First-principles data

* baddeleyite (zirconium dioxide), Te on the O site (Te_O), O site surrounded by 4 Zr atoms averaging 2.21 Å away, m_tot(q = +3) = 1 μB, m_tot(q = +2) = 0 μB, q = +2 not in its ground-state configuration: r2SCAN (remark: it has rearranged away from the named sites; one charge is never the lowest (negative U); the host also self-traps holes; such energies were too low in their lab check) vertical photoluminescence energy for hole capture at charge +2 0.69 eV, vertical photoionization energy for hole emission from charge state +3 2.94 eV
* monoclinic hafnia [P21/c], complex of the O vacancy and Nb on the Hf site (V_O–Nb_Hf), 4-fold Hf-coordinated O site, mean distance 2.20 Å, total magnetic moment 0 μB for q = +1 and 1 μB for q = 0: DD-r2SCAN (remark: the host also self-traps holes; such values missed their lab check) vertical photoluminescence energy for hole capture at charge 0 3.39 eV, vertical photoionization energy for hole emission from charge state +1 5.12 eV
* diamond cubic Si [Fd-3m], interstitial Ti, net spin 2 μB at charge +2 and 3 μB at charge +1: HSE06 (remark: this level is far from its measurements; such energies were too low in their lab check) vertical emission energy for radiative electron capture at charge state +2 0.95 eV, vertical photoionisation energy for electron release from charge state +1 1.07 eV, vertical photoluminescence energy for hole capture at charge +1 0.07 eV, vertical photoionization energy for hole emission from charge state +2 0.19 eV
* wurtzite GaN [P63mc], vacancy of Ga next to interstitial H, net spin 1 μB at charge +1 and 2 μB at charge 0: HISS (remark: the spin is unsure; may be a broken-symmetry spin state; such values missed their lab check) vertical emission energy for radiative electron capture at charge state +1 2.16 eV, vertical photoionisation energy for electron release from charge state 0 3.63 eV, vertical photoluminescence energy for hole capture at charge 0 0.42 eV, vertical photoionization energy for hole emission from charge state +1 1.90 eV
* alpha-quartz silica [P3221], B on the Si site (B_Si), total magnetization (μB): 2 for q = +1, 1 for q = 0, metastable minimum for q = +1: HSE06 (remark: the same atoms are lower as another defect; such energies were too low in their lab check) vertical emission energy for radiative electron capture at charge state +1 6.45 eV, vertical photoionization energy for hole emission from charge state +1 1.37 eV
* 4H-silicon carbide, vanadium on the Si site, at a cubic (k) Si lattice site, total spin moment 1 μB in the 0 charge state and 2 μB in the -1 charge state: HSE06 (remark: such energies were too low in their lab check) vertical emission energy for radiative electron capture at charge state 0 0.80 eV, vertical photoionisation energy for electron release from charge state -1 1.56 eV, vertical photoluminescence energy for hole capture at charge -1 1.58 eV, vertical photoionization energy for hole emission from charge state 0 2.34 eV
* beta-silicon nitride, Pd on the Si site (Pd_Si), total spin moment of 2 μB in the 0 charge state and 3 μB in the -1 charge state: HISS (remark: the spin is unsure; such values missed their lab check) vertical emission energy for radiative electron capture at charge state 0 4.22 eV, vertical photoionisation energy for electron release from charge state -1 5.72 eV, vertical photoluminescence energy for hole capture at charge -1 0.90 eV, vertical photoionization energy for hole emission from charge state 0 2.41 eV
* InGaZnO4 [P2/m], vacancy of Ga next to interstitial H, with its cations ordered, net spin 1 μB at charge +1 and 0 μB at charge 0: HSE06 (remark: one charge is never the lowest (negative U); such energies were too low in their lab check) vertical emission energy for radiative electron capture at charge state +1 0.07 eV, vertical photoionisation energy for electron release from charge state 0 2.80 eV, vertical photoluminescence energy for hole capture at charge 0 0.22 eV, vertical photoionization energy for hole emission from charge state +1 2.95 eV
* monoclinic gallium(III) oxide, complex of the H interstitial and the O vacancy (H_i–V_O), O site surrounded by 3 Ga atoms averaging 1.91 Å away, m_tot(q = +2) = 1 μB, m_tot(q = +1) = 0 μB, q = +1 not in its ground-state configuration: r2SCAN (remark: one charge is never the lowest (negative U); the pair isn't bound at some charges; the host also self-traps holes; such energies were too low in their lab check) vertical photoluminescence energy for hole capture at charge +1 0.12 eV, vertical photoionization energy for hole emission from charge state +2 2.43 eV
* diamond-cubic germanium, Ni at a substitutional site (Ni_Ge), total spin moment of 2 μB in the 0 charge state and 1 μB in the -1 charge state: HISS (remark: the spin is unsure; such values missed their lab check) vertical emission energy for radiative electron capture at charge state 0 0.82 eV, vertical photoionization energy for hole emission from charge state 0 0.24 eV